{"formula": "180° ferroelectric domain wall parallel to (010) in the polar orthorhombic (Pca2_1) phase of ZrO₂", "case": "same tetragonal pattern in both domains, half-unit-cell polar-layer offset, -3% strain along a and 0% along b, both perpendicular to the polarization", "xc": "r2SCAN+rVV10", "remark": "not checked against measurements", "domain wall energy density [mJ/m²]": 236.8, "barrier for rigid one-step wall motion, O staying in its cation tetrahedron [mJ/m²]": 27.5, "ΔP across the wall (O staying in its cation tetrahedron) [μC cm⁻²]": 115.8, "excess length normal to the domain wall [pm]": 3}
{"formula": "the 180° domain wall on (010) in polar orthorhombic (Pca21) HfO2", "case": "with the tetragonal pattern reversed and the polar layers shifted by half a cell, strained across the polar axis by +1.5% along a and 0% along b", "xc": "DFT (r2SCAN)", "remark": "not checked against measurements", "domain wall energy density [mJ/m²]": 341.2, "barrier for rigid one-step wall motion, O staying in its cation tetrahedron [mJ/m²]": 644.4, "ΔP across the wall (O staying in its cation tetrahedron) [μC cm⁻²]": 97.2}
{"formula": "head-to-tail 90° domain wall on the (101) plane in Pca21 Hf₀.₅Zr₀.₅O₂", "case": "a twin that exchanges a and c, by the operation (c,-b,a), cations ordered in planes that alternate along b", "xc": "HSE06 on r2SCAN+rVV10 geometries", "remark": "not checked against measurements", "domain wall energy density [mJ/m²]": 571.6, "barrier for rigid one-step wall motion, O staying in its cation tetrahedron [mJ/m²]": 70.0}